{"compound": "gas-phase electron-impact dissociative ionization MoBr2(CO)2 + e⁻ → CO⁺ + MoBr2(CO) + 2e⁻", "method": "PBE0-D3(BJ)//ωB97X-D3(BJ)", "remark": "not checked against measurements", "thermochemical threshold energy at 0 K [eV]": 15.91}